Calculated properties

| crystal | case | method | remark | electron affinity χ [eV] |
|---|---|---|---|---|
| SnSb₂S₂Te₂ | nanosheet | DFT (PBEsol) | doubtful | 4.14 |
| TiSSe | sheet, on the lattice of SnSSe | DFT (PBE) | doubtful | 5.40 |
| ZrSSe | nanosheet | hybrid DFT (HSE06) | doubtful | 4.89 |
| Bi₂Te₃ | nanosheet | HSE06@PBE | - | 4.33 |
| SnS₂ | nanosheet | MS2 | - | 4.98 |
| CrSBr | nanosheet, -1.2% uniaxial strain in its plane, at right angles to a shortest lattice vector | WC | - | 5.37 |
| GeSe | sheet, -0.5% biaxial strain in its plane | DFT (PBE) | doubtful | 3.32 |
| VSe₂ | nanosheet | DFT (PBE) | - | 5.31 |